{"formula": "Ni12PtGa3", "sg": "P4/mmm, no. 123", "xc": "r²SCAN", "Drude plasma energy ħΩ_p [eV]": 3.65, "root mean square (RMS) electron velocity on the Fermi surface [×10⁵ m/s]": 2.65, "ρ0 × λ [×10⁻¹⁶ Ω m²]": 13.3, "lowest plasma frequency ωp [eV]": 3.06, "maximum plasma frequency [eV]": 3.92, "ρ0λ along the best axis [×10⁻¹⁶ Ω m²]": 11.3}
{"formula": "EuCoOSe", "sg": "P63mc", "xc": "r²SCAN", "site-resolved magnetic moment (Eu) [μB]": 6.47, "site-resolved magnetic moment (Co) [μB]": -2.12, "site-resolved magnetic moment (O) [μB]": -0.19, "site-resolved magnetic moment (Se) [μB]": -0.13}